Calculated properties

Crystal & Symmetry & System & Method & V/N [Å³ per atom] \\
\hline
Hf2N2O & C2/c & -2% biaxial strain in the (001) plane & SevenNet-0 (machine-learned potential) & 12.4 \\
rhombohedral HfNbSi$_{2}$ (hafnium niobium silicide) & R$\bar{3}$m, No. 166 & - & PET-OMat-S (machine-learned potential) & 18.1 \\